Calculations on the reaction Mo(cht)(CO)3 → C10H7MoO3* + H* (by C-H scission, on the surface's metal atoms; Mo(cht)(CO)3 = tricarbonyl(cycloheptatriene)molybdenum) at a full inhibitor layer of pyridine (bound by pyridine → C5H4N* + ½ H2; 4.5 per nm²), less one molecule per cell, on bare TiN(100) slab (1.78 nm² surface unit cell) with r²SCAN+rVV10 yield a QTAIM charge of the reacting Ti atom at the transition state of 1.89 e, a QTAIM charge of the reacting C atom at the transition state of -0.01 e and a QTAIM charge of the reacting H atom at the transition state of -0.30 e.